| crystal | space group | system | functional | remark | γ_surf [J/m^2] | experiment |
|---|---|---|---|---|---|---|
| SiGe₂N₄ | P2₁/m | (010) face, 4.5 Å thick | PET-OMAD-S (machine-learned potential) | - | 2.40 | - |
| BaHfCCl | R3m | (11-20) face, 7.1 Å thick | PET-OMat-S (machine-learned potential) | - | 0.55 | - |
| Al5P3As2 | R3m | (11-20) surface, 7.9 Å film | r²SCAN | doubtful: it includes the strain energy of another functional's geometry | 0.94 | - |
| auricupride (Cu₃Au) | - | (111) face, 8.8 Å thick | r²SCAN | doubtful: it includes the strain energy of another functional's geometry | 1.27 | - |
| Ga₃AlPAs₃ | R3m | (11-20) face, 4.0 Å thick | PET-MAD-S 1.6+D3(BJ) (machine-learned potential) | - | 0.75 | - |
| CsCl-type CsI | Pm-3m | (110) surface, 12.7 Å film | LDA | doubtful: it includes the strain energy of another functional's geometry | 0.20 | - |
| Ru₃Al | Immm | (010) face, 6.5 Å thick | SevenNet-l3i5 (machine-learned potential) | - | 2.45 | - |
| rutile germanium dioxide | - | (001) face, 7.2 Å thick | SevenNet-0+D3(BJ) (machine-learned potential) | - | 2.27 | - |
| Mn₃Sn | P6₃/mmc | (0001) face, 4.3 Å thick | LDA | doubtful: it includes the strain energy of another functional's geometry | 2.30 | - |
| YAuPb | F-43m | (110) face, 7.1 Å thick | PET-MAD-S 1.6 (machine-learned potential) | - | 1.07 | - |
| MgZn3O4 | Amm2 | (010) surface, 7.9 Å film | CHGNet 0.3.0 (machine-learned potential) | - | 2.10 | - |
| CdHgTe2 | P3m1 | (11-20) surface, 11.5 Å film | PBEsol | - | 0.19 | - |
| wurtzite AlN | P63mc | (10-10) surface, 8.1 Å film | PBEsol | - | 2.31 | - |
| ordered Sc₀.₆In₀.₄N | C2/m | (100) face, 4.7 Å thick | PET-OMAD-S (machine-learned potential) | - | 2.91 | - |
| InAl₂ | P-3m1 | (10-10) face, 13.3 Å thick | PBEsol | - | 0.48 | - |
| NbPt₂ | Immm | (010) face, 9.9 Å thick | PBEsol | doubtful: it includes the strain energy of another functional's geometry | 3.24 | - |
| CuSnO₂ | P4/nmm | (100) face, 7.6 Å thick | PBE | doubtful: it includes the strain energy of another functional's geometry | 0.41 | - |
| orthorhombic TaNi₃ | - | (100) face, 6.4 Å thick | LDA | doubtful: it includes the strain energy of another functional's geometry | 2.92 | - |
| Mg₂AsCl | R3m | (11-20) face, 4.4 Å thick | RPBE | doubtful: it includes the strain energy of another functional's geometry | 0.26 | - |
| rutile titanium dioxide | P4₂/mnm | (110) face, 9.7 Å thick | r²SCAN | - | 0.96 | TiO2 (rutile, P42/mnm): mean surface energy 2.2 J/m² (calorimetry) |
| Ta2Co | I4/mcm | (101) surface, 3.9 Å film | EAM (force field) | - | 2.29 | - |
| TiMoSi₂ | Imm2 | (100) face, 4.6 Å thick | PBEsol | - | 2.29 | - |
| Zr₂Co₂PSb | R3m | (11-20) face, 8.3 Å thick | PBEsol | doubtful: it includes the strain energy of another functional's geometry | 2.02 | - |
| TiNiGe | Pnma | (100) face, 9.2 Å thick | LDA | - | 2.69 | - |